DFT results

We ran DFT (PBEsol) on BaNi2Si2O7 in I4/mmm (remark: not the ground state) and found that its volume is 9.8 A^3/atom.